{"formula": "InGaZnO4", "sg": "P2/m, monoclinic", "case": "Sn_Ga-F_i pair, with its cations ordered, net spin 1 μB at charge +1 and 0 μB at charge 0", "xc": "DFT-HSE06", "remark": "such values missed their lab check", "ΔE_rel at q = 0, initial geometry q = +1 [eV]": 1.87}
{"formula": "MgO", "sg": "Fm-3m, cubic", "case": "Cu_Mg, net spin 1 μB at charge 0 and 0 μB at charge -1", "xc": "DFT-HSE06", "remark": "such values missed their lab check", "ΔE_rel at q = 0, initial geometry q = -1 [eV]": 1.38, "Huang–Rhys factor in charge state 0, starting from the geometry of charge state -1": 20, "effective vibrational quantum ħΩ at charge 0 along the generalized coordinate Q between charge states 0 and -1 [meV]": 63, "ΔE_rel at q = -1, initial geometry q = 0 [eV]": 1.43, "Huang–Rhys factor in charge state -1, starting from the geometry of charge state 0": 21, "effective vibrational quantum ħΩ at charge -1 along the generalized coordinate Q between charge states 0 and -1 [meV]": 63}
{"formula": "baddeleyite-type HfO2", "case": "Mg_Hf-V_O pair, on the O site with 4 Hf neighbours at a mean 2.20 Å, net spin 1 μB at charge -1 and 0 μB at charge -2, in a metastable form at charge -1", "xc": "DFT-r2SCAN", "remark": "such values missed their lab check", "ΔE_rel at q = -1, initial geometry q = -2 [eV]": 0.95, "Huang–Rhys factor in charge state -1, starting from the geometry of charge state -2": 29, "effective vibrational quantum ħΩ at charge -1 along the generalized coordinate Q between charge states -1 and -2 [meV]": 26, "ΔE_rel at q = -2, initial geometry q = -1 [eV]": 0.92, "Huang–Rhys factor in charge state -2, starting from the geometry of charge state -1": 27, "effective vibrational quantum ħΩ at charge -2 along the generalized coordinate Q between charge states -1 and -2 [meV]": 27}
{"formula": "2H-MoS2", "sg": "P63/mmc", "case": "Ti on Mo's site, net spin 0 μB at charge 0 and 1 μB at charge -1", "xc": "DFT-HSE06", "remark": "such values missed their lab check", "ΔE_rel at q = 0, initial geometry q = -1 [eV]": 0.01, "Huang–Rhys factor in charge state 0, starting from the geometry of charge state -1": 0.34, "effective vibrational quantum ħΩ at charge 0 along the generalized coordinate Q between charge states 0 and -1 [meV]": 23, "ΔE_rel at q = -1, initial geometry q = 0 [eV]": 0.01, "Huang–Rhys factor in charge state -1, starting from the geometry of charge state 0": 0.35, "effective vibrational quantum ħΩ at charge -1 along the generalized coordinate Q between charge states 0 and -1 [meV]": 24}
{"formula": "bixbyite In2O3", "case": "Te_O, net spin 0 μB at charge +4 and 1 μB at charge +3", "xc": "HISS", "remark": "it has rearranged away from the named sites; one charge is never the lowest (negative U); such values missed their lab check", "ΔE_rel at q = +4, initial geometry q = +3 [eV]": 1.41, "Huang–Rhys factor in charge state +4, starting from the geometry of charge state +3": 58, "effective vibrational quantum ħΩ at charge +4 along the generalized coordinate Q between charge states +4 and +3 [meV]": 22, "effective vibrational quantum ħΩ at charge +3 along the generalized coordinate Q between charge states +4 and +3 [meV]": 23}
{"formula": "HfZrO4", "sg": "Pc", "case": "Ge on Hf's site, net spin 1 μB at charge -1 and 0 μB at charge -2", "xc": "DFT-HSE06", "remark": "one charge is never the lowest (negative U); such values missed their lab check", "ΔE_rel at q = -1, initial geometry q = -2 [eV]": 1.28, "Huang–Rhys factor in charge state -1, starting from the geometry of charge state -2": 26, "effective vibrational quantum ħΩ at charge -1 along the generalized coordinate Q between charge states -1 and -2 [meV]": 45, "ΔE_rel at q = -2, initial geometry q = -1 [eV]": 1.26, "Huang–Rhys factor in charge state -2, starting from the geometry of charge state -1": 27, "effective vibrational quantum ħΩ at charge -2 along the generalized coordinate Q between charge states -1 and -2 [meV]": 41}
{"formula": "rutile GeO2", "case": "V_O, net spin 0 μB at charge +2 and 1 μB at charge +1", "xc": "DFT-r2SCAN", "remark": "one charge is never the lowest (negative U); such values missed their lab check", "ΔE_rel at q = +2, initial geometry q = +1 [eV]": 1.26, "Huang–Rhys factor in charge state +2, starting from the geometry of charge state +1": 28, "effective vibrational quantum ħΩ at charge +2 along the generalized coordinate Q between charge states +2 and +1 [meV]": 39, "effective vibrational quantum ħΩ at charge +1 along the generalized coordinate Q between charge states +2 and +1 [meV]": 39}
{"formula": "β-Ga2O3", "case": "Se_O, on the O site with 4 Ga neighbours at a mean 2.01 Å, net spin 0 μB at charge +4 and 1 μB at charge +3, in a metastable form at charge +3", "xc": "DFT-HSE06", "remark": "it has rearranged away from the named sites; one charge is never the lowest (negative U); an unsure charge correction; from an extrapolated curve; such values missed their lab check", "ΔE_rel at q = +3, initial geometry q = +4 [eV]": 2.10, "Huang–Rhys factor in charge state +3, starting from the geometry of charge state +4": 52}
{"formula": "m-ZrO2", "case": "Tc_Zr, net spin 2 μB at charge -3 and 1 μB at charge -4, in a metastable form at charge -3", "xc": "DD-r²SCAN", "remark": "one charge is never the lowest (negative U); such values missed their lab check", "ΔE_rel at q = -3, initial geometry q = -4 [eV]": 1.52, "ΔE_rel at q = -4, initial geometry q = -3 [eV]": 0.86}
{"formula": "C", "sg": "Fd-3m", "case": "Zn on C's site, net spin 1 μB at charge -1 and 0 μB at charge -2", "xc": "DFT-r2SCAN", "remark": "such values missed their lab check", "ΔE_rel at q = -1, initial geometry q = -2 [eV]": 0.09, "Huang–Rhys factor in charge state -1, starting from the geometry of charge state -2": 1.6, "effective vibrational quantum ħΩ at charge -1 along the generalized coordinate Q between charge states -1 and -2 [meV]": 58, "ΔE_rel at q = -2, initial geometry q = -1 [eV]": 0.14, "Huang–Rhys factor in charge state -2, starting from the geometry of charge state -1": 2.4, "effective vibrational quantum ħΩ at charge -2 along the generalized coordinate Q between charge states -1 and -2 [meV]": 61}
{"formula": "B4 ZnO", "case": "Sn_Zn, net spin 0 μB at charge +2 and 1 μB at charge +1", "xc": "HISS", "remark": "such values missed their lab check", "ΔE_rel at q = +2, initial geometry q = +1 [eV]": 0.74, "Huang–Rhys factor in charge state +2, starting from the geometry of charge state +1": 13, "effective vibrational quantum ħΩ at charge +2 along the generalized coordinate Q between charge states +2 and +1 [meV]": 55, "effective vibrational quantum ħΩ at charge +1 along the generalized coordinate Q between charge states +2 and +1 [meV]": 36, "full width at half maximum of the emission band at 0 K for hole capture at charge +1 [eV]": 0.54}
{"formula": "diamond cubic Si", "case": "Ge_Si-F_i pair, net spin 1 μB at charge 0 and 0 μB at charge -1, in a metastable form at charge 0", "xc": "DFT-HSE06", "remark": "one charge is never the lowest (negative U); the pair isn't bound at some charges; from an extrapolated curve; such values missed their lab check", "ΔE_rel at q = 0, initial geometry q = -1 [eV]": 0.18, "Huang–Rhys factor in charge state 0, starting from the geometry of charge state -1": 6.6}
{"formula": "cubic GaP", "case": "Sb_Ga, net spin 1 μB at charge +1 and 0 μB at charge 0", "xc": "DD-r²SCAN", "remark": "such values missed their lab check", "ΔE_rel at q = +1, initial geometry q = 0 [eV]": 0.28, "Huang–Rhys factor in charge state +1, starting from the geometry of charge state 0": 28, "effective vibrational quantum ħΩ at charge +1 along the generalized coordinate Q between charge states +1 and 0 [meV]": 9, "ΔE_rel at q = 0, initial geometry q = +1 [eV]": 0.22, "Huang–Rhys factor in charge state 0, starting from the geometry of charge state +1": 17, "effective vibrational quantum ħΩ at charge 0 along the generalized coordinate Q between charge states +1 and 0 [meV]": 12}
{"formula": "cubic Y2O3", "sg": "Ia-3", "case": "Zn on Y's site, on the Y site with 6 O neighbours at a mean 2.28 Å, net spin 1 μB at charge -2 and 0 μB at charge -3", "xc": "DFT-HSE06", "remark": "it has rearranged away from the named sites; one charge is never the lowest (negative U); such values missed their lab check", "ΔE_rel at q = -2, initial geometry q = -3 [eV]": 1.46, "Huang–Rhys factor in charge state -2, starting from the geometry of charge state -3": 38, "effective vibrational quantum ħΩ at charge -2 along the generalized coordinate Q between charge states -2 and -3 [meV]": 34, "ΔE_rel at q = -3, initial geometry q = -2 [eV]": 1.31, "Huang–Rhys factor in charge state -3, starting from the geometry of charge state -2": 40, "effective vibrational quantum ħΩ at charge -3 along the generalized coordinate Q between charge states -2 and -3 [meV]": 28}
{"formula": "rutile TiO2", "sg": "P4_2/mnm, tetragonal", "case": "Zn_Ti, net spin 0 μB at charge 0 and 1 μB at charge -1, in a metastable form at charge -1", "xc": "DFT-HSE06", "remark": "one charge is never the lowest (negative U); depends on the cell's size; such values missed their lab check", "ΔE_rel at q = -1, initial geometry q = 0 [eV]": 0.56}
{"formula": "wurtzite GaN", "case": "P_N-F_i pair, net spin 0 μB at charge +3 and 1 μB at charge +2, in a metastable form at charge +3", "xc": "HISS", "remark": "it has rearranged away from the named sites; one charge is never the lowest (negative U); such values missed their lab check", "ΔE_rel at q = +3, initial geometry q = +2 [eV]": 0.62, "Huang–Rhys factor in charge state +3, starting from the geometry of charge state +2": 16, "effective vibrational quantum ħΩ at charge +3 along the generalized coordinate Q between charge states +3 and +2 [meV]": 32, "ΔE_rel at q = +2, initial geometry q = +3 [eV]": 0.69, "Huang–Rhys factor in charge state +2, starting from the geometry of charge state +3": 18, "effective vibrational quantum ħΩ at charge +2 along the generalized coordinate Q between charge states +3 and +2 [meV]": 34}
{"formula": "4H-SiC", "sg": "P63mc", "case": "Sc on Si's site next to a vacancy of Si, on the hexagonal site of Si and the quasi-cubic site of Si, net spin 3 μB at charge -2 and 2 μB at charge -3", "xc": "DFT-r2SCAN", "remark": "the same atoms are lower as another defect; the spin is unsure; the pair isn't bound at some charges; such values missed their lab check", "ΔE_rel at q = -2, initial geometry q = -3 [eV]": 0.34, "Huang–Rhys factor in charge state -2, starting from the geometry of charge state -3": 8.4, "effective vibrational quantum ħΩ at charge -2 along the generalized coordinate Q between charge states -2 and -3 [meV]": 32, "ΔE_rel at q = -3, initial geometry q = -2 [eV]": 0.38, "Huang–Rhys factor in charge state -3, starting from the geometry of charge state -2": 9.4, "effective vibrational quantum ħΩ at charge -3 along the generalized coordinate Q between charge states -2 and -3 [meV]": 34}
{"formula": "alpha-Al2O3", "case": "Mo_i, net spin 2 μB at charge +2 and 1 μB at charge +1", "xc": "DFT-HSE06", "remark": "such values missed their lab check", "ΔE_rel at q = +2, initial geometry q = +1 [eV]": 1.12, "Huang–Rhys factor in charge state +2, starting from the geometry of charge state +1": 13, "effective vibrational quantum ħΩ at charge +2 along the generalized coordinate Q between charge states +2 and +1 [meV]": 80, "ΔE_rel at q = +1, initial geometry q = +2 [eV]": 1.11, "Huang–Rhys factor in charge state +1, starting from the geometry of charge state +2": 13, "effective vibrational quantum ħΩ at charge +1 along the generalized coordinate Q between charge states +2 and +1 [meV]": 80}
{"formula": "zinc-blende GaAs", "sg": "F-43m, cubic", "case": "V_As-H_i pair, net spin 1 μB at charge -1 and 0 μB at charge -2", "xc": "DFT-r2SCAN", "remark": "one charge is never the lowest (negative U); the same atoms are lower as another defect; such values missed their lab check", "ΔE_rel at q = -2, initial geometry q = -1 [eV]": 0.68}
{"formula": "wurtzite AlN", "sg": "P63mc", "case": "P on N's site, net spin 0 μB at charge +4 and 1 μB at charge +3", "xc": "DFT-HSE06", "remark": "it has rearranged away from the named sites; the same atoms are lower as another defect; a lower electronic state was found; an unsure charge correction; such values missed their lab check", "ΔE_rel at q = +4, initial geometry q = +3 [eV]": 1.33, "ΔE_rel at q = +3, initial geometry q = +4 [eV]": 2.61}
{"formula": "zinc-blende ZnTe", "case": "H_i, net spin 0 μB at charge +1 and 1 μB at charge 0", "xc": "HISS", "remark": "one charge is never the lowest (negative U); such values missed their lab check", "ΔE_rel at q = +1, initial geometry q = 0 [eV]": 0.82, "Huang–Rhys factor in charge state +1, starting from the geometry of charge state 0": 36, "effective vibrational quantum ħΩ at charge +1 along the generalized coordinate Q between charge states +1 and 0 [meV]": 22, "ΔE_rel at q = 0, initial geometry q = +1 [eV]": 0.80, "Huang–Rhys factor in charge state 0, starting from the geometry of charge state +1": 35, "effective vibrational quantum ħΩ at charge 0 along the generalized coordinate Q between charge states +1 and 0 [meV]": 22}
{"formula": "sinoite (Si2N2O)", "case": "O_N, net spin 1 μB at charge 0 and 0 μB at charge -1, in a metastable form at charge -1", "xc": "HISS", "remark": "one charge is never the lowest (negative U); such values missed their lab check", "ΔE_rel at q = 0, initial geometry q = -1 [eV]": 1.54, "Huang–Rhys factor in charge state 0, starting from the geometry of charge state -1": 27, "effective vibrational quantum ħΩ at charge 0 along the generalized coordinate Q between charge states 0 and -1 [meV]": 51, "ΔE_rel at q = -1, initial geometry q = 0 [eV]": 1.57, "Huang–Rhys factor in charge state -1, starting from the geometry of charge state 0": 27, "effective vibrational quantum ħΩ at charge -1 along the generalized coordinate Q between charge states 0 and -1 [meV]": 54}
{"formula": "A-La2O3", "case": "C_La, net spin 1 μB at charge -2 and 2 μB at charge -3, in a metastable form at charge -3", "xc": "DD-r²SCAN", "remark": "it has rearranged away from the named sites; one charge is never the lowest (negative U); the same atoms are lower as another defect; such values missed their lab check", "ΔE_rel at q = -2, initial geometry q = -3 [eV]": 1.15}
{"formula": "rutile SnO2", "sg": "P4_2/mnm, tetragonal", "case": "Sc_Sn, net spin 2 μB at charge +1 and 1 μB at charge 0", "xc": "DFT-HSE06", "remark": "from an extrapolated curve; such values missed their lab check", "ΔE_rel at q = +1, initial geometry q = 0 [eV]": 1.12, "Huang–Rhys factor in charge state +1, starting from the geometry of charge state 0": 35}
{"formula": "beta-Si3N4", "sg": "P63/m", "case": "P on Si's site next to P on Si's site, net spin 0 μB at charge 0 and 1 μB at charge -1", "xc": "DFT-r2SCAN", "remark": "it has rearranged away from the named sites; one charge is never the lowest (negative U); such values missed their lab check", "ΔE_rel at q = 0, initial geometry q = -1 [eV]": 1.98, "Huang–Rhys factor in charge state 0, starting from the geometry of charge state -1": 28, "effective vibrational quantum ħΩ at charge 0 along the generalized coordinate Q between charge states 0 and -1 [meV]": 67, "effective vibrational quantum ħΩ at charge -1 along the generalized coordinate Q between charge states 0 and -1 [meV]": 37, "full width at half maximum of the emission band at 0 K for hole capture at charge -1 [eV]": 0.64}
{"formula": "Cu2O", "sg": "Pn-3m", "case": "interstitial H, net spin 0 μB at charge +1 and 1 μB at charge 0, in a metastable form at charge 0", "xc": "DD-r²SCAN", "remark": "such values missed their lab check", "ΔE_rel at q = +1, initial geometry q = 0 [eV]": 0.62}
{"formula": "tetragonal SrTiO3", "case": "Mn_Ti, net spin 4 μB at charge -1 and 5 μB at charge -2", "xc": "DD-r²SCAN", "remark": "depends on the cell's size; may include a distortion of the host itself; from an extrapolated curve; such values missed their lab check", "ΔE_rel at q = -2, initial geometry q = -1 [eV]": 1.32, "Huang–Rhys factor in charge state -2, starting from the geometry of charge state -1": 33}
{"formula": "zinc-blende ZnS", "case": "P_S, net spin 1 μB at charge 0 and 0 μB at charge -1", "xc": "DFT-HSE06", "remark": "such values missed their lab check", "ΔE_rel at q = 0, initial geometry q = -1 [eV]": 0.39, "Huang–Rhys factor in charge state 0, starting from the geometry of charge state -1": 17, "effective vibrational quantum ħΩ at charge 0 along the generalized coordinate Q between charge states 0 and -1 [meV]": 20, "ΔE_rel at q = -1, initial geometry q = 0 [eV]": 0.53, "Huang–Rhys factor in charge state -1, starting from the geometry of charge state 0": 19, "effective vibrational quantum ħΩ at charge -1 along the generalized coordinate Q between charge states 0 and -1 [meV]": 27}